Computed values

Q: What does rev-vdW-DF2 give for MgPd2Ag in P4/mmm?
A: The density of states within about 0.4 eV of the Fermi level is 0.352 states/eV per atom.